Calculated properties

Compound & Space group & System & Method & Remark & Result & experimental value \\
\hline
Cs2Zn3Se4 & Ibam & - & HSE06 & - & calculated least direct gap 3.21 eV; density 4.87 g/cm³; energy above competing phases -30 meV/atom & - \\
PaNdO$_4$ & R$\bar{3}$m, no. 166 & - & r2SCANh & - & volume 13.7 Å³/atom & - \\
RuTiYO$_6$ & P2/c, no. 13 & - & HSE06 & - & electronic permittivity 5.33; lowest optical vibration at Γ 85 cm⁻¹; highest vibration at Γ, with the longitudinal shift 782 cm⁻¹; static birefringence 2.37; lowest polar vibration 89 cm⁻¹ & - \\
TlPrTe2 & R-3m & (0001) surface & r2SCAN+rVV10 & - & surface energy 0.31 J/m2 & - \\
NbNaO$_3$ & Pc, no. 7 & - & r2SCAN & - & largest coupling of a shear thickness vibration 73.0 %; largest transverse coefficient e31,f of a clamped film 11.99 C/m²; largest harvesting figure e31,f²/ε 82.4 GPa & - \\
Be$_4$CuMg & F$\bar{4}$3m, no. 216 & - & PBEsol & - & shear modulus 101 GPa; Young's modulus 232 GPa & - \\
Ta$_3$Zr$_8$SbO$_{26}$ & Pnc2, no. 30 & - & r2SCAN & - & bulk modulus 213 GPa & - \\
Ni$_2$CaBaH$_6$ & Fm$\bar{3}$m, no. 225 & - & PBEsol & - & volume 9.7 Å³/atom & - \\
ScAsSe$_2$S & P6$_3$/m, no. 176 & - & HSE06 & - & calculated least direct gap 1.79 eV & - \\
Pb$_8$NaRbCs$_6$ & Pa$\bar{3}$, no. 205 & - & r2SCAN+rVV10 & - & magnetic moment 0.00 μB/atom & - \\
SnAg$_3$Ge$_3$SiP$_6$ & Fmm2, no. 42 & (100) facet & r2SCAN+rVV10 & may be polar & surface energy 1.03 J/m2 & - \\
RbTlZnSiTe4 & I222 & - & HSE06 & - & magnetic moment 0.00 μB/atom & - \\
Zr2OsPtSb2 & P-4m2 & - & PBEsol & - & formation energy -0.80 eV/atom & - \\
CsCuO & I41/amd & - & r2SCAN & - & bulk modulus 26 GPa & - \\
Ni$_3$DyNdP$_3$O & P4/nmm, no. 129 & - & revTPSS & 4f moments left out & magnetic moment 0.00 μB/atom & - \\
Hf2TiPt3Zn3 & Pnma & - & r2SCAN & - & density 13.10 g/cm³; energy above competing phases 85 meV/atom; cohesive energy 5.10 eV/atom; states at Fermi level 0.58 per eV per atom & - \\
BeLi$_6$O$_4$ & C2/c, no. 15 & - & HSE06 & - & calculated least direct gap 7.29 eV & - \\
CoTaO4 & P2_1/c, monoclinic & - & HSE06 & - & calculated least direct gap 3.57 eV & - \\
MoNbO$_4$ & P$\bar{4}$2$_1$m, no. 113 & - & r2SCAN+U & - & largest atomic moment 1.72 μB; magnetisation 0.00 T; lead of parallel spins over the best other order -6 meV per magnetic atom & - \\
BaLa2Hf(BO3)4 & P-1 & (100) surface & r2SCAN & - & surface energy 0.70 J/m2 & - \\
Ga$_3$InO$_6$ & Cm, no. 8 & - & r2SCAN, of the electrons alone, at long wavelengths & - & birefringence 0.055; refractive index 1.970 & - \\
Ba2Ge & Pnma & - & r2SCAN & - & density 4.92 g/cm³; energy above competing phases -67 meV/atom; cohesive energy 3.29 eV/atom & - \\
awaruite (Ni$_3$Fe) & - & j: 0.3, double counting: fixed, bands: r2scan, kelvin: 600 & r2SCAN+DMFT at 600 K with J = 0.3 eV and a fixed double counting & with mostly assumed scattering & paramagnet's electronic thermal conductivity at 600 K by DMFT 44.0 W/(m K) & - \\
GaNi$_{11}$Ge$_6$O$_{24}$ & P$\bar{3}$m1, no. 164 & - & r2SCAN & - & volume 10.0 Å³/atom & - \\
Al$_4$OsRu & F222, no. 22 & - & HSE06 & - & formation energy -0.80 eV/atom & - \\
TcZrGe & P$\bar{6}$2m, no. 189 & - & PBEsol & - & density 8.88 g/cm³; states at Fermi level 0.32 per eV per atom & - \\
In2MoS2 & R-3m & - & vdW-DF-cx & - & density 6.21 g/cm³; energy above competing phases 33 meV/atom; states at Fermi level 0.32 per eV per atom & - \\
hexagonal YMnCo$_{4}$ & #186 & - & PBEsol & - & phonon-limited resistivity at 300 K along the best direction 55.13 μΩ cm; mean spin polarisation of a current that phonons alone scatter 59 %; size of the mean spin polarisation of a current that phonons alone scatter 59 %; largest spin polarisation along any direction of a current that phonons alone scatter 64 % & - \\
Ga$_2$InTlP$_4$ & I$\bar{4}$, no. 82 & bands: hse06, direction: fastest, kelvin: 300, field: 100, length: 50 & ensemble Monte Carlo (on r2SCAN's valleys corrected by HSE06) & - & electron mobility along the field by Monte Carlo 4000 cm²/(V s) & - \\
SnGe$_3$O$_8$ & Immm, no. 71 & - & HSE06 & - & calculated band gap 3.28 eV & - \\
α-As2Te3 & C2/m & - & rev-vdW-DF2 & - & calculated band gap 0.31 eV & band gap = 1.0 eV (298 K) \\
murdochite-type MnMg$_6$O$_8$ & - & - & the spin-polarised Bethe-Salpeter equation (on G0W0's levels from HSE06) & - & energy of the lowest d-d exciton by the Bethe-Salpeter equation 3.34 eV & - \\